a-SiO₂ (4.1 OH/nm²), reaction [C6H4N3]* + HfCl4 → Cl* + [C6H4N3]HfCl3 at a full inhibitor layer of benzotriazole (bound by benzotriazole + OH* → C6H4N3* + H2O; 2.1 per nm²), 1.45 nm² surface unit cell
functional: r²SCAN+rVV10
remark: an unconfirmed saddle; one patch of a glass that a learned potential made; the slab has a lower form
Bader charge of the reacting Si atom at the transition state: 3.24 e
Bader charge of the reacting N atom at the transition state: -0.30 e
Bader charge of the reacting Hf atom at the transition state: 2.51 e
Bader charge of the reacting Cl atom at the transition state: -0.75 e